Computed values

compound, system, method, remark, change in the ideal tensile strength from the weaker perfect grain's (that being pulled the same way in its smallest cell) [%]
Σ3 (55-1)/(117)[1-10] asymmetric tilt grain boundary in fcc Cu, "uniaxial tension normal to the boundary at 0 K, in-plane lattice fixed, 53-site bicrystal, narrowest width 2.5 Å, boundary spacing 13 Å", PBEsol, not checked against measurements; the boundary rearranged before its highest stress, -30.4